Al₂Nb₄C (No. 227) was studied in DFT (r2SCAN), where its compression modulus equals 196 GPa.
Bi₂Sc₃Se (No. 194) was studied in r2SCAN+rVV10, where its compression modulus equals 70 GPa.
InCd₄Ag₇Ge₄S₁₆ (No. 1) was studied in DFT (r2SCAN), where its compression modulus equals 53 GPa.
Within r2SCAN+rVV10, Mg3Cd2In6 (P-1) is found to have a compression modulus of 40 GPa.
Within DFT (PBEsol), Heusler GaNbNi₂ is found to have a compression modulus of 206 GPa.
Within DFT (r2SCAN), Pt₄Ti₃Sb₄ (No. 121) is found to have a compression modulus of 134 GPa.
Within DFT (r2SCAN), Cu₄Nd₃Ge₄ (No. 71) is found to have a compression modulus of 98 GPa.
GaTa₂N (No. 194) was studied in DFT (PBEsol), where its compression modulus equals 234 GPa.
half-Heusler RuHfSb was studied in DFT (r2SCAN), where its compression modulus equals 154 GPa.
Within r2SCAN+rVV10, Zr₃Te (No. 82) is found to have a compression modulus of 114 GPa.
ZnCa₂N₂ (No. 139) was studied in r2SCAN+rVV10, where its compression modulus equals 91 GPa.
BaTl₂O₂ (No. 166) was studied in r2SCAN+rVV10, where its compression modulus equals 38 GPa.
strontium nickelate (No. 182) was studied in r2SCAN+U, where its compression modulus equals 110 GPa.
Within r2SCAN+rVV10, Ga₁₁MnSe₃₀ (No. 1) is found to have a compression modulus of 21 GPa.
Within DFT (r2SCAN), MnHfGe (No. 189) is found to have a compression modulus of 124 GPa.
Within r2SCAN+U, VAl₁₅Cu₈O₃₂ (No. 12) is found to have a compression modulus of 203 GPa.
Within r2SCAN+rVV10, In₂₄AuAs₇Se₄₈ (No. 1) is found to have a compression modulus of 27 GPa.
Experimentally, Al3Zr2C4 (P63mc) has a bulk modulus of 195 GPa (ceramic). Within DFT (r2SCAN), Al₃Zr₂C₄ (No. 194) is found to have a compression modulus of 201 GPa.
Cu₂BaO₂ (No. 141) was studied in r2SCAN+rVV10, where its compression modulus equals 80 GPa.
Bi₅Se₈ (No. 216) was studied in r2SCAN+rVV10, where its compression modulus equals 31 GPa.
beta1-InMg₃ was studied in DFT (r2SCAN), where its compression modulus equals 45 GPa.
Within DFT (r2SCAN), Ni₆ScAs₄ (No. 187) is found to have a compression modulus of 160 GPa.
Within DFT (r2SCAN), HfZrTc2 (Fm-3m) is found to have a compression modulus of 190 GPa.
Th4SiS3 (I4/mmm) was studied in r2SCAN+rVV10, where its compression modulus equals 116 GPa.
Co₅Fe₄ (No. 139) was studied in DFT (r2SCAN), where its compression modulus equals 197 GPa.
Within DFT (r2SCAN), ZnHgSiS₄ (No. 82) is found to have a compression modulus of 44 GPa.
Within DFT (r2SCAN), Sr5Zn6As8 (C2/m) is found to have a compression modulus of 56 GPa.
Cu₂LiPS₄ (No. 121) was studied in DFT (r2SCAN), where its compression modulus equals 67 GPa.
GaHfGe (No. 63) was studied in r2SCAN+rVV10, where its compression modulus equals 122 GPa.
BaMn2O4 (P21/m) was studied in r2SCAN+rVV10, where its compression modulus equals 104 GPa.
LaCo4B (P6/mmm) was studied in DFT (r2SCAN), where its compression modulus equals 138 GPa.
Within r2SCAN+rVV10, Pd(AsF6)2 (P-1) is found to have a compression modulus of 28 GPa.